* NbNiAl₂ (I4̄m2, no. 119): DFT-r2SCAN (remark: doubtful: it includes the strain energy of another functional's geometry) E_form -0.27 eV atom⁻¹